Al₃CoRu₂ (100) (P4/nmm), 10.4 Å thick film
functional: DFT (r2SCAN)
workfunction: 4.76 eV

Mo₈V₃ (100) (C2/m), 4.7 Å thick film
functional: BEEF-vdW
workfunction: 4.37 eV

AgCaLaY (110) (P4mm), 7.7 Å thick film
functional: DFT (r2SCAN)
workfunction: 2.85 eV

W2MoN3 (P-6m2), (11-20) surface, 5.7 Å film
functional: DFT-PBEsol
workfunction: 4.51 eV

Au₄GeMg₅ (101) (P4/mmm), 9.5 Å thick film
functional: DFT-PBEsol
workfunction: 3.82 eV

AgCuSb (001) (P4/nmm), 12.6 Å thick film
functional: hybrid DFT (HSE06)
workfunction: 4.59 eV

ordered Zr₀.₂₅Ti₀.₇₅Se₂, neutral V(Ti) in a sheet, supercell of 36 atoms
functional: DFT (LDA)
workfunction: 5.99 eV

BaGa₃, (101̄1) surface slab, around 7 angstroms thick, outermost gallium swapped out for germanium
functional: SOGGA
workfunction: 3.47 eV

ordered Ta₀.₆Nb₀.₄C (010) (Immm), 8.9 Å thick film
functional: optPBE-vdW
workfunction: 3.73 eV

Ag7Zn2Ga2 (Imm2), (010) surface, 5.9 Å film
functional: hybrid DFT (HSE06)
workfunction: 4.13 eV

Cu₂InSc₂ (101) (P4/mbm), 12.3 Å thick film
functional: DFT-PBEsol
workfunction: 3.41 eV

Ta3Se4 (P63/m), (11-20) surface, 10.0 Å film
functional: SCAN+rVV10
workfunction: 4.54 eV